Simulation summary

Compound, Space group, System, Functional, N(E) within ~0.2 eV of E_F [states/eV per atom]
Ag₂BaCuIn, I4mm, uniaxial [001] strain of -3%, BEEF-vdW, 0.424